Simulation summary

| Compound | Space group | Case | Theory | Remark | Result |
|---|---|---|---|---|---|
| corundum-type Ga2O3 | - | hafnium-on-gallium substitution, defects of charge +1, no scattering by free electrons or holes, mean over crystal directions | PBEsol (partly with r2SCAN force constants) + T-matrix and Boltzmann transport | the same calculation in r2SCAN missed its lab check on dopants that give free carriers; the defect's scattering is probably a little low | n_defect for a 10% reduction in κ_L at 300 K 5.3e+19 cm⁻³ |
| non-polar orthorhombic (Pbcn) HfO2 with Al on 6.25% of the cation sites, Ti on 3.12% of the cation sites and compensating vacancies on 1.56% of the O sites | - | stress-free, one quasi-random Hf29Al2TiO63 cell | HSE06 on r2SCAN+rVV10 geometries | not checked against measurements | highest occupied state relative to that of the ferroelectric Pca2_1 phase (anion alignment) -0.20 eV; CBM relative to the polar Pca21 phase's CBM, anion-aligned -0.07 eV |
| gas-phase reaction Ni(acac)2 → Ni(acac) + acac | - | acac: acetylacetonate | a collision-limit estimate on r2SCAN-D4//PBE0-D3(BJ) with Lindemann falloff | not checked against measurements; the program warned about an electronic state; a ground state's spin is unsure | log10 of the upper limit to the rate constant in s⁻¹ at 300 °C in 100 Pa of N2 -14.2 |
| clean Ru(0001) | - | RuO4 adsorbed on a full inhibitor layer of (dimethylamino)trimethylsilane (bound by SiMe3(NMe2) → SiC5H14N* + ½ H2; 1.9 per nm²), 1.57 nm² supercell, gas pressure 10 Pa | transition-state theory on r2SCAN+rVV10 | not checked against measurements; the inhibitors move aside, over an unknown barrier; with estimated vibrations | log10(θ) at adsorption-desorption equilibrium for the intact molecule, 250 °C, reactions ignored 0.0 |
| RuAl | Pm-3m | in shear on (123) along [-1-11], other stresses relaxed | r²SCAN | past the first instability in r2SCAN | min. Ru-Ru distance at max. stress (neighbors defined at zero strain) 2.8 Å; longest Ru–Ru bond length at peak stress (bonds as defined in the unstrained crystal) 3.41 Å; min. Al-Al distance at max. stress (neighbors defined at zero strain) 2.8 Å; longest Al–Al bond length at peak stress (bonds as defined in the unstrained crystal) 3.41 Å; min. Ru-Al distance at max. stress (neighbors defined at zero strain) 2.53 Å; longest Ru-Al distance at maximum stress among pairs that are neighbours in the undeformed lattice 2.74 Å |
| amorphous In-Ga-Zn oxide (In:Ga:Zn = 2:3:1) | - | O atom (bonded to 3 In and 1 Ga; 3.33 Å from the defect) at interstitial H (charge +1; as a hydroxyl; nearest metals Ga at 2.4 Å, Ga at 2.7 Å, In at 2.7 Å, Zn at 2.8 Å and Ga at 2.9 Å) | r²SCAN | such values missed their lab check; a learned potential made the glass | ¹⁷O quadrupole coupling C_Q (eQV_zz/h) -2.02 MHz; asymmetry parameter of the nuclear quadrupole interaction 0.88 |
| fourth transition state in the aqueous cleavage of the Ge-Sn bond of Ge(OH)3-SnH3 (a cluster model of GeSn) by HF2⁻ | - | 3 further explicit waters, etchant at 1 mol/L, associative path; at this point: 2 H transfers | B3LYP-D4/C-PCM | - | internuclear distance of the scissile Ge–Sn bond to the leaving group 5.361 Å; absolute value of the imaginary frequency 1305 1/cm |
| (313) twin in C54-type TiSi2 | - | axes ordered a < b < c | GGA-PBEsol | not checked against measurements | γ_GB 1.441 J/m^2 |
| clean Cu(111) | - | Cl atom (bonded to Si, and to Cu of the surface) of intact adsorbed SiMe3Cl, coverage 1.14 × 10¹⁴ cm⁻² | r2SCAN ΔSCF on r2SCAN+rVV10 geometries | its lab check passed, but had no case like this; the hole is probably overscreened in this small cell | binding energy of the Cl 2p3/2 photoemission line (zero at the Fermi level, calibrated using one measured line) 199.69 eV |
| the gas-phase dissociative ionization e⁻ + Mo(C6H6)2 → Mo(C6H6)⁺ + C6H6 + 2 e⁻ | - | - | PBE0-D3(BJ)//ωB97X-D3(BJ) | not checked against measurements | E_th (thermochemical, 0 K) 9.29 eV |
| NO adsorption on Ni-terminated δ-Ni2Si(100), axes ordered b < a < c | - | - | rev-vdW-DF2 | this method missed its lab check | binding energy to the surface (negative if bound) -2.17 eV; reaction energy to form it from the gases NH3, H2O and H2 2.05 eV |
| near-interface N dangling bond back-bonded to three Ga atoms in Al2SiO5/GaN(0001) | - | 1.1 Å into the GaN from interface 2, the N face, (000-1), of GaN against Al2SiO5, total charge 0, reaction: among the atoms of N• + H2, a step that breaks N-H and forms N-H | r2SCAN + harmonic transition-state theory | one path at one site in one model; a more direct path may be much lower; only H's modes are counted; no tunnelling; not checked against measurements | hydrogen/deuterium rate ratio of the forward reaction at 125 °C 1.2; hydrogen/deuterium rate ratio of the forward reaction at 400 °C 1.2; deuterium kinetic isotope effect (k_H/k_D) for the backward reaction at 125 °C 1.2; deuterium kinetic isotope effect (k_H/k_D) for the backward reaction at 400 °C 1.2 |